First-principles data

formula & case & method & remark & result \\
\hline
amorphous SiO2 with 4.1 OH/nm² & bis(cyclopentadienyl)dihydridomolybdenum adsorbed, lateral cell area 1.45 nm², under 10 Pa of gas & transition-state theory on ωB97M-V//r²SCAN+rVV10 & not checked against measurements; one patch of a glass that a learned potential made; the slab has a lower form & log10 θeq of the intact molecule at 250 °C, neglecting reactions -1.7 \\
precursor complex in the gas-phase ligand metathesis of NbF5 with AlH(CH3)2 giving NbHF4 and Al(CH3)2F & multiplicity = 1 & PBE0-D3(BJ)//ωB97X-D3(BJ) & not checked against measurements & H_rel (298 K, separated reactants as zero) -93.4 kJ mol⁻¹ \\